Simulation summary

Calculations on Ra5Sb4Te3 [C2/m] with r²SCAN+rVV10 yield an E_surf for the lowest-energy termination of the most easily formed face of 0.35 J/m^2.

Calculations on MoRuB8 [Pmma] with r2SCAN meta-GGA yield a bulk modulus B of 290 GPa.

With r2SCAN meta-GGA, we obtain for LiBiMg7Sn3O16 [P1] a mass per unit volume of 5.08 g/cc and an energy relative to the most stable decomposition products of 15 meV per atom.

Calculations on Cu7CoW8O32 [P1] with r2SCAN meta-GGA yield a ΔE_f of -1.81 eV per atom.

With r²SCAN+rVV10, we obtain for a (0001) slab of Cs3C14 [R-3] a γ_surf of 0.11 J/m^2.

Calculations on MgInSbTe [Pmn21] with HSE06 hybrid DFT yield a calculated E_gap of 1.46 eV.

With r2SCAN meta-GGA, we obtain for CaSi4O9 [P321] a bulk modulus B of 117 GPa.

With r2SCAN meta-GGA, we obtain for the (11-22) surface of Mg2CuZn3 [P63/mmc] a workfunction of 4.19 eV.

Calculations on a (11-1) slab of Ca8Mn15CoP16 [P1] with r2SCAN meta-GGA (remark: may be polar) yield a γ_surf of 1.16 J/m^2.

With r2SCAN meta-GGA, we obtain for a (20-21) slab of Ca2IrSi3 [P6/mmm] a γ_surf of 1.07 J/m^2.

Calculations on a (102) slab of ZnAl2GeAs4 [I-42m] (slab: large) with the study of adsorption in HSE06+D4 (starting from r²SCAN's structures) yield a H adsorption energy (HSE06+D4) of -0.05 eV.

Calculations on Sc6Nb21C26 [Fm-3m] with DFT-LDA yield a V/N of 11.2 Å³/atom.

Calculations on NaAlSiTeSe3 [P1] with HSE06 hybrid DFT yield a calculated minimum direct energy gap of 2.55 eV and a bandgap calculated with spin–orbit coupling (SOC) of 2.54 eV.

Calculations on Mn2Al3Si2 [Cm] with r2SCAN meta-GGA yield a mass per unit volume of 4.45 g/cc, an energy relative to the most stable decomposition products of 130 meV per atom, a cohesion energy of 3.94 eV per atom and a density of states at the Fermi energy of 0.28 per eV per atom.

Calculations on LaBe12Si [C2/m] (element: Si) with r2SCAN meta-GGA yield an E_surf for the lowest-energy termination of the most easily formed face of 0.99 J/m^2, a Φ (lowest-energy face, lowest-energy termination) of 2.01 eV and a plan-view Si share of the lowest-surface-energy plane of 50 %.

Calculations on Hf15N16 [R-3m] with r²SCAN+rVV10 yield a V/N of 11.9 Å³/atom.

Calculations on MgHfSe3 [P-31m] with r2SCAN meta-GGA yield a ΔE_f of -1.46 eV per atom.

Calculations on Ta5Ir31Pd4 [P-6m2] with r2SCAN meta-GGA yield a V/N of 14.6 Å³/atom.

With r²SCAN+rVV10, we obtain for Na2AgMoCl6 [P-31c] a V/N of 24.0 Å³/atom.

With r²SCAN+rVV10, we obtain for H2BPO5 [P1] an elastic shear modulus of 37 GPa and a tensile modulus of 87 GPa.

Calculations on BaNi5Ga3 [P63/mmc] with r2SCAN meta-GGA yield a net magnetic moment μ of 0.00 μB per atom.

With r2SCAN meta-GGA, we obtain for BaLaPd2As2O2 [Pmma] a net magnetic moment μ of 0.00 μB per atom.

With r2SCAN meta-GGA, we obtain for Y2(O2)3 [P-1] an elastic shear modulus of 62 GPa and a tensile modulus of 162 GPa.

With r²SCAN+rVV10, we obtain for Heusler LiIrGa2 a mass per unit volume of 10.37 g/cc, a cohesion energy of 4.35 eV per atom and a density of states at the Fermi energy of 0.352 per eV per atom.

With r2SCAN meta-GGA, we obtain for Ta4Ni2Rh7Pt7 [P4/mmm] a V/N of 14.5 Å³/atom.

Calculations on the (31-1) surface of Tl6Cd2Br3Cl7 [Cm] with r²SCAN+rVV10 yield a γ_surf of 0.30 J/m^2.

With r2SCAN meta-GGA, we obtain for Ca3LaFe8As8 [C2/m] a largest atomic magnetic moment of 2.79 μ_B, a saturation magnetisation μ_0M_s of 0.00 T, a magnitude of the spin polarization at the Fermi level of 3 % and an E(lowest non-FM order) − E(FM) of -110 meV per magnetic atom.

Calculations on a (111) slab of Li2FeAlO4 [P2/m] with r²SCAN+U yield a VBM depth below vacuum of 5.07 eV.

With r2SCAN meta-GGA, we obtain for Hf4Ta4GeSi8As3SeS3 [P4mm] a V/N of 16.5 Å³/atom.

With r2SCAN meta-GGA, we obtain for Mg17AlTe18 [P2/m] a V/N of 34.1 Å³/atom.

With r2SCAN meta-GGA, we obtain for VCr2 [I4/mmm] a V/N of 12.7 Å³/atom.

Calculations on a (201) slab of Zr15Ag2Hg2Sb [P42/m] with r²SCAN+rVV10 yield a γ_surf of 2.05 J/m^2.